Calculated properties

1. trigonal NiCoTiSi₆ [P3m1, #156]: PBEsol formation energy -0.48 eV per atom
2. orthorhombic MnCo₂Fe₃ [Cmmm, #65]: PBEsol (remark: doubtful: it includes the strain energy of another functional's geometry) formation energy 0.06 eV per atom
3. PdReS4 [P2/m]: rev-vdW-DF2 formation energy -0.31 eV per atom
4. trigonal VTiHfN₃ [P3̄m1, #164], P3̄m1 ordered phase, 33% dissimilar pairs: SevenNet-l3i5 (machine-learned potential) formation energy -1.50 eV per atom
5. tetragonal PtNa₂H₄ [I4/mmm, #139]: MACE-MPA-0 (machine-learned potential) formation energy -0.44 eV per atom
6. Co2Pd2GeSi3 [Pm]: SevenNet-l3i5 (machine-learned potential) formation energy -0.48 eV per atom
7. tetragonal Ga₂Mn₃V₃N₂ [P4̄m2, #115]: PBE formation energy -0.47 eV per atom
8. orthorhombic Cu₃AgNi₂F₁₂ [Cmmm, #65]: PBE+U formation energy -1.92 eV per atom
9. tetragonal Mn₂K₃Cl₇ [I4/mmm, #139]: LDA (remark: doubtful: it includes the strain energy of another functional's geometry) formation energy -1.54 eV per atom
10. trigonal Zn₄Pb₄S₃Te₅ [P3m1, #156]: PBE (remark: doubtful: it includes the strain energy of another functional's geometry) formation energy -0.36 eV per atom
11. orthorhombic Sn₂GaCuO₆ [Pmm2, #25]: r2SCAN (remark: doubtful: it includes the strain energy of another functional's geometry) formation energy -1.37 eV per atom
12. K2FeAs2O7 [P-421m]: PBE+U formation energy -1.94 eV per atom